DFT results

Crystal & Case & Theory & Remark & Binding energy E_b of the carbon 1s level with respect to the vacuum level of the surface without adsorbates (calibrated to one measured line) [eV] \\
\hline
amorphous SiO2 with 4.1 F atoms/nm² & C atom (bonded to 3 H and Al; one of 2 alike) of intact adsorbed AlMe2Cl, adsorbed at a surface density of 0.69 × 10¹⁴ per cm² & r2SCAN ΔSCF on r2SCAN+rVV10 geometries & its lab check passed, but had no case like this; one small patch, and a learned potential made the glass; the surface is metastable, as it has a lower form; at best metastable, as a reacted form is lower & 289.01 \\